## dimerized Si(100)-(2×1), θ(H) = 1 ML, one H on every dimer atom, reaction Si-H* + ZrCl4 → Si-ZrCl3* + HCl (ligand exchange on a hydrogen-ended surface), surface cell area 1.18 nm²
transition-state theory on r2SCAN+rVV10 results
remark: not checked against measurements; the products lie above the transition state
log10 k_ads→TS (k in s⁻¹) at 300 °C: -0.9
log10 k_ads→TS (k in s⁻¹) at 400 °C: 1.3

## otherwise clean Si(001)-2×1, with one C atom in the nearest like top site that isn't bonded to the site, reaction SiH3* → SiH2* + H* (decomposition of an adsorbed fragment; the group's H moves to a surface Si atom that is three or more bonds from its site, and its Si atom bonds to a surface Si atom that is bonded to its site) at the two atoms of one dimer (Si-SiH3 and Si-H), 2.36 nm² cell
transition-state theory on r2SCAN+rVV10 results
remark: this method missed its lab check on barriers; a bare dimer is flat rather than buckled in some state; a lower path may exist; a spin crossing wasn't calculated; a structure isn't fully relaxed; its electronic state is in doubt
common logarithm of the reaction rate constant over the barrier (s⁻¹) at T = 400 °C: 5.7
common logarithm of the reaction rate constant over the barrier (s⁻¹) at T = 600 °C: 7.3
common logarithm of the reaction rate constant over the barrier (s⁻¹) at T = 800 °C: 8.2
common logarithm of the reaction rate constant over the barrier (s⁻¹) at T = 1000 °C: 8.9

## Si0.5Ge0.5 (001) 2x1, clean, fully strained to Si, in-plane strain −2.0%, reaction GeH4(g) → GeH3* + H* (dissociative adsorption) at the two atoms of one dimer (bare Si and bare Si), surface cell area 2.36 nm²
transition-state theory on rev-vdW-DF2//r2SCAN+rVV10 results
remark: r2SCAN+rVV10 missed its lab check on barriers; one random arrangement of the alloy
log10 k_ads→TS (k in s⁻¹) at 800 °C: 9.9
log10 k_ads→TS (k in s⁻¹) at 1000 °C: 10.3

## Ge(001)-(2×1):H at an in-plane strain of −1.5%, reaction H* + H* → H2(g) (recombinative desorption) at the two atoms of one dimer (Ge-H and Ge-H), surface cell area 2.48 nm²
transition-state theory on r2SCAN+rVV10 results
remark: this method missed its lab check on barriers
common logarithm of the reaction rate constant over the barrier (s⁻¹) at T = 300 °C: -4.7
common logarithm of the reaction rate constant over the barrier (s⁻¹) at T = 400 °C: -1.9
common logarithm of the reaction rate constant over the barrier (s⁻¹) at T = 500 °C: 0.1

## amorphous SiO2 with 4.1 OH per nm², etch step (*O)3Si(OH) + HF(g) + NH3(g) → (*O)2SiF(OH) + *OH + NH3(g) (HF breaking the Si-O back bond, with NH3 as the proton's relay), at a site where one Si atom starts bonded to O at 1.60, O at 1.63, O at 1.64, O at 1.64 Å, 1.45 nm² cell
transition-state theory on rev-vdW-DF2//r2SCAN+rVV10 results
remark: r2SCAN+rVV10 missed its lab check on barriers; a higher saddle may lie on the way; one patch of a glass that a learned potential made; one site of one small amorphous model; the products lie above the transition state; the saddle covers only a later part of the step; the surface is metastable, as it has a lower form
log10 k_ads→TS (s⁻¹) at 25 °C, adsorbed state as reactant: -2.5
log10 k_ads→TS (s⁻¹) at 250 °C, adsorbed state as reactant: 4.0
log10 k_ads→TS (s⁻¹) at 600 °C, adsorbed state as reactant: 7.5